Compound, Space group, Method, Remark, Energy relative to the composition-weighted average of Rh3ZnGa2 and Rh3AgGa2 in their P4/mmm forms [meV atom⁻¹]
Rh6ZnAgGa4, I4/mmm, optB88-vdW, doubtful: it includes the strain energy of another functional's geometry, 13.02